Calculated properties

wurtzite-type GaN with lithium substituted on 16.7% and tantalum on 16.7% of the cation sites, zero stress, one Ga₃₂Li₈Ta₈N₄₈ special quasirandom structure (SQS), single-domain; LDA (remark: the same calculation in r2SCAN+rVV10 missed its lab check; the gap is narrow, which makes responses unsure); piezoelectric charge coefficient (d31) -4.1 pm/V; piezoelectric charge coefficient (d15) -3.9 pm/V